{"compound": "K2CuAuI6", "space_group": "I4/mmm", "method": "DFT-HSE06", "density [g/cc]": 4.473, "nearest-neighbor distance averaged over all atoms [Å]": 2.895, "length of lattice vector a [Å]": 8.233, "lattice parameter c [Å]": 12.05, "mean distance between the potassium site and the 12 closest atoms [Å]": 4.183}
{"compound": "Pb₄CdS₅", "space_group": "Immm", "method": "DFT-r2SCAN", "E_f [eV/atom]": -0.67}
{"compound": "Cd₇O₃Te₄", "space_group": "R3m", "method": "DFT-PBEsol", "V/N [Å3/atom]": 25.3}
{"compound": "Mg₂PdGaO₆", "space_group": "R3", "method": "DFT-PBEsol", "D(E) averaged from about 0.2 eV below to about 0.2 eV above EF [states/eV per atom]": 0.584}